Computed values

## In2Ga2AlAs3Sb2 (space group Cm, #8)
DFT (r2SCAN) results
ΔE_mix vs. R3m Ga4AlAs3Sb2 and R3m In4AlAs3Sb2: 9.868 meV/atom